DFT results

Formula	Symmetry	System	Theory	DOS within ~0.2 eV of E_F [states/eV per atom]
cubic Mg2NiCu intermetallic	Fm-3m, no. 225	(110) slab, thickness t = 8.7 Å	HSE	0.349